First-principles data

We ran DD-PBE0 on HSE06 geometries on a S-on-O substitution (S_{O}) in wurtzite ZnO (#186) (charge +1, spin 1/2, about C1 symmetry, nucleus: O with 4 Zn at 1.94 to 2.00 Å, 3.27 Å from the atom with the most spin, mean of 2 alike) (remark: this charge is never the stable one; not fully relaxed; probably depends on the cell's size; sensitive to the k-mesh) and found that its isotropic ¹⁷O HFCC is -7.66 MHz, its anisotropic part b of the ¹⁷O hyperfine interaction (A∥ = a_iso + 2b) is -13.7 MHz, its ¹⁷O quadrupole coupling constant is -1.06 MHz and its Voronoi atomic spin population ρ is 0.080 electrons.
We ran DFT-r2SCAN on InP (F-43m) at a substitutional Ca doping level of 3.1×10²⁰ cm⁻³ (In-site dopant fraction x = 1.56%) (ordered neutral dopants, r2SCAN+rVV10 lattice parameters of the pristine host, spin-orbit coupling neglected) (remark: the same calculation in HSE06 missed its lab check) and found that its optical band gap widening is 0.221 eV, its m*_opt (holes) is 0.578 m_e and its unscreened plasma energy ħω_p is 0.855 eV.
We ran RPBE//rev-vdW-DF2 on the splitting of Ni(CH₂CHCH₂)₂* into Ni(CH₂CHCH₂)* and CH₂CHCH₂* on the silicon-terminated (111) face of NiSi₂ already carrying 15.6 adsorbed nickel atoms per square nanometer (1.15 nm² of surface per periodic cell) (remark: an adsorbed state may be short-lived; an earlier saddle may be higher; the top lies below the separated reactants or products) and found that its Ea from the adsorbed reactant is -0.14 eV.
When an O atom (neighbours Ga at 1.86 Å (which has 4 O), Ga at 1.88 Å (5 O), In at 2.22 Å (6 O)) in a-InGaZnO₄ (cooling rate 270 K/ps) (defect-free quenched configuration #7, spectral broadening 1 eV, measured ZnO peak used as the energy calibration standard) is calculated with LAK with a full core hole on r2SCAN geometries (remark: such values missed their lab check; a learned potential made the glass), the oxygen K-edge XAS onset (0.25 Mb cross-section threshold) is 532.48 eV, the O K-edge XAS centroid (528–548 eV) is 538.50 eV, the oxygen K-edge absorption peak energy (1st of 3 peaks) is 534.5 eV, the photon energy of O K-edge absorption peak 2 of 3 is 539.4 eV and the photon energy at the 3rd of 3 O K-edge absorption maxima is 546.1 eV.
We ran DFT-PBEsol on a 5-atom Zn cluster on Si(111), with one CH3 on each top Si atom (lowest form found, unreacted with the surface) (remark: the same calculation in r2SCAN+rVV10 missed its lab check) and found that its energy gain per atom on clustering of isolated adatoms (positive if clustering is favorable) is 0.36 eV, its single-atom removal energy, referenced to an isolated adatom on the surface is 0.33 eV, its ΔE per atom relative to bulk metal is 1.18 eV, its per-atom atomization energy of the supported cluster, to free atoms and the bare surface is 0.40 eV and its energy to split into supported clusters of 3 and 2 atoms is 1.07 eV.
We ran rev-vdW-DF2 on the reaction cyclo[C(CH2)CHCHCHCH]* → cyclo[C(CH2)CCHCHCH]* + H* on Al-terminated D023-ZrAl3(110) and found that its d(C–H) at the transition state for the bond being cleaved is 1.76 Å, its magnitude of the TS imaginary frequency with the slab atoms held fixed is 618 1/cm, its total net Bader charge of the adsorbed species in the TS geometry is -2.65 e and its ZPE correction to the forward barrier is -0.20 eV.
We ran HSE06 on r2SCAN+rVV10 geometries on a bilayer of α-In2Se3-type Al2Te3 (fourfold side down) in AbBcA BaAcB stacking (registry given bottom first, anions in caps) (remark: not checked against measurements; rough, as the gap is nearly or fully closed) and found that its calculated VBM–CBM gap is 0.08 eV.
We ran DFT-HSE06 on interstitial H in amorphous In-Ga-Zn oxide (In:Ga:Zn = 5:1:6) (162-atom sample no. 2, Fermi level at the conduction band minimum, against ½H2) (remark: a learned potential made the glass; not checked against measurements; includes a lasting rearrangement of the glass) and found that its ΔEf of OH adjacent to two trapped electrons at its lowest-energy site (q = -1) is -0.09 eV.
We ran DFT-r2SCAN on the Be-Sc pair (Be_{Si}–Sc_{Si}) in 4H-SiC (4H, q = -1, Si site (4 × C at 1.88–1.89 Å)) (remark: such values missed their lab check; HSE06 may give another structure) and found that its initial-state ΔBE(C 1s) vs. defect-free crystal (single atom at r = 1.4 Å from defect center) is 0.35 eV, its C 1s binding energy shift from the defect-free crystal in the initial-state approximation, for one atom 2.4 Å from the defect centre (lower value of 2 site types at this distance) is -1.18 eV, its C 1s BE(defective) − BE(pristine), initial state only, single atom, higher-valued of 2 kinds of site at 2.4 Å from the defect centre is -1.07 eV, its C 1s core-electron binding energy shift ΔCEBE referenced to defect-free bulk (initial-state model, mean of 2 atoms at a distance of 2.6 Å from the defect centre) is -1.15 eV, its initial-state ΔBE(Si 2p) vs. defect-free crystal (single atom at r = 2.6 Å from defect center) is -0.65 eV and its Si 2p binding energy shift from the defect-free crystal in the initial-state approximation, for one atom 2.7 Å from the defect centre (lower value of 2 site types at this distance) is -0.69 eV.
When a Ge vacancy near the interface of pseudomorphic Si on Si0.75Ge0.25(001) (2.1 Å into the Si₀.₇₅Ge₀.₂₅ from interface 1, site bonded to 4 Si) is calculated with HISS (remark: one site in one model; a nearby site is lower; a lower state of another sort isn't counted; the same calculation in HSE06 missed its lab check), the +1/0 CTL relative to the Si₀.₇₅Ge₀.₂₅ VBM is 0.32 eV, the 0/-1 CTL relative to the Si₀.₇₅Ge₀.₂₅ VBM is 0.61 eV and the -1/-2 CTL relative to the Si₀.₇₅Ge₀.₂₅ VBM is 0.98 eV.
We ran HSE06 ΔSCF on an O atom (bonded to 1 Zn at 1.95 Å and 2 Hf at 2.05 to 2.16 Å; 4.1 Å from the defect's centre; at the interface) at an O vacancy with added 2 H (charge +4; 1.2 Å into the amorphous InGaZn4O7 from the interface) in a stack of HfO₂ on InGaZn₄O₇ (both amorphous) (remark: atoms' shifts narrowly missed their lab check; one small model of the interface; includes a wider rearrangement of the stack; the passivant doesn't stay bonded at the defect) and found that its core-level O 1s binding-energy shift (relative to the mean line inside the atom's own layer without the defect) is -0.16 eV.
When the band of the antisymmetric deformation of CH3 bonded to N (mixed with the umbrella of CH3 bonded to N; the higher in wavenumber of 2 such; 15 modes per cell) at the reacting site after the step Ti(NMe2)4 → Ti(NMe2)3* + NMe2* on ruthenium(0001) carrying a quarter monolayer of oxygen in hcp hollows, (2×2) (cell covering 1.0 square nanometres) is calculated with r2SCAN+rVV10 (remark: such values missed their lab check in r2SCAN+rVV10; the product may have lower forms), the harmonic freq. (intensity-weighted avg.) is 1475 1/cm and the ν̃_harm with H replaced by ²H is 1062 1/cm.
We ran r2SCAN+rVV10 on a C atom (bonded to 3 H and C; one of 2 alike) of intact adsorbed ZnEt2 on Si₀.₅Ge₀.₅(100)-p(2×2) (clean, asymmetric-dimer model) (coverage 0.82 × 10¹⁴ cm⁻²) (remark: one random arrangement of the alloy; at best metastable, as a reacted form is lower) and found that its shortest C–H bond is 1.09 Å, its maximum bond distance r_max(C–H) is 1.10 Å, its carbon–carbon bond length is 1.53 Å and its height above the topmost non-hydrogen atom of the adsorbate-free surface is 2.2 Å.
We ran harmonic transition-state theory on RPBE//rev-vdW-DF2 on scission of surface-bound CH₃NCH into surface-bound CH₃N and CH on the Si/Ti termination of Ti₅Si₃(0001) (remark: the program warned about an electronic state) and found that its log10 k_fwd (s⁻¹) at 200 °C is 2.3, its log10 k_fwd (s⁻¹) at 300 °C is 4.3, its log10 k_fwd (s⁻¹) at 400 °C is 5.7 and its 300 °C reverse rate constant per site at unit coverages, log10(k/s⁻¹) is -6.5.
We ran DD-RSH-CAM on Ir on Al's site in MgAl2O4 spinel (Fd-3m) (remark: this charge state isn't settled) and found that its distance between Ir and its nearest neighbor O in the +1 charge state is 1.97 Å, its off-center displacement of Ir (charge state +1) is 0.00 Å, its distance between Ir and its nearest neighbor O in the 0 charge state is 2.03 Å, its off-center displacement of Ir (charge state 0) is 0.01 Å, its distance between Ir and its nearest neighbor O in the -1 charge state is 2.07 Å and its off-center displacement of Ir (charge state -1) is 0.00 Å.
We ran DFT-r2SCAN on the Ta-Y pair (Ta_{Hf}–Y_{Hf}) in monoclinic HfO₂ (#14) (in the q = 0 charge state) and found that its QTAIM charge of a single O atom 0.6 Å away from the defect centre is -1.24 e, its O Bader charge averaged over 2 atoms located 2.4 Å from the center of the defect is -1.31 e, its QTAIM charge of a single O atom 2.5 Å away from the defect centre is -1.31 e, its QTAIM charge of a single O atom 2.8 Å away from the defect centre is -1.25 e, its QTAIM charge of a single O atom 2.9 Å away from the defect centre is -1.34 e and its Bader charge of one O atom 3.0 Å from the defect center (lower value of the 2 types at that distance) is -1.36 e.